Computed values

Task: estimate the r²SCAN with the gap of HSE06, with independent particles result for K$_{2}$PdC$_{2}$ in P$\bar{3}$m1.
Answer: film's extinction coefficient k at 248 nm 0.83 and film's refractive index n at 248 nm 1.11

Task: estimate the r²SCAN+rVV10, with independent particles result for Sc3CrC4 in Immm.
Answer: film's extinction coefficient k at 248 nm 1.85 and film's refractive index n at 248 nm 2.37

Task: estimate the r²SCAN+U with the gap of HSE06, with independent particles result for FeTiO$_{3}$ (iron(II) titanate) in P$\bar{1}$.
Answer: film's extinction coefficient k at 248 nm 0.78 and film's refractive index n at 248 nm 2.49

Q: What does r²SCAN, with independent particles give for Zr6FeGa2 in P-62m?
A: The film's extinction coefficient k at 248 nm is 2.55 and the film's refractive index n at 248 nm is 2.01.

Task: estimate the r²SCAN with the gap of HSE06, with independent particles result for CsSmMnSe$_{3}$ in Cmcm.
Answer: film's extinction coefficient k at 248 nm 0.89 and film's refractive index n at 248 nm 2.51

Task: estimate the r²SCAN, with independent particles result for Y$_{6}$CdIn$_{5}$ in Immm.
Answer: film's extinction coefficient k at 248 nm 1.85 and film's refractive index n at 248 nm 1.47

Task: estimate the r²SCAN+U with the gap of HSE06, with independent particles result for Gd$_{2}$MoO$_{6}$ in C2/c.
Answer: film's extinction coefficient k at 248 nm 0.52 and film's refractive index n at 248 nm 2.62

Q: What does r²SCAN, with independent particles give for Rh7Ge in Cmmm?
A: The film's extinction coefficient k at 248 nm is 2.60 and the film's refractive index n at 248 nm is 1.19.